Bi2O2S (bismuth oxysulfide) (Pnnm, #58), temperature: 300 by DFT (PBEsol) => lattice thermal conductivity along c at 300 K by the Boltzmann equation in PBEsol 2.62 W/(m K)
chalcopyrite magnesium germanium phosphide, temperature: 300 by DFT (PBEsol) => lattice thermal conductivity along c at 300 K by the Boltzmann equation in PBEsol 17.61 W/(m K)